Computed values

crystal, case, theory, remark, net Ni atom uptake per ALD cycle at 100 °C [atoms/nm²], net Ni atom uptake per ALD cycle at 200 °C [atoms/nm²], net Ni atom uptake per ALD cycle at 300 °C [atoms/nm²]
thermal atomic layer deposition of nickel on Ni(111) from cyclopentadienylnickel nitrosyl and then CH₃OH, "doses: 10 Pa for 2 s then 100 Pa for 10 s, with 5 s purges", a mean-field microkinetic model on RPBE//rev-vdW-DF2 (worse than guessing on published processes), "this model missed its lab check; the model has no sink for the precursor's carbon, so any that stays limits growth; no growth of Ni, with solid C favoured; that may be false, as this functional puts deposition too far uphill", 0.00, 0.00, 0.00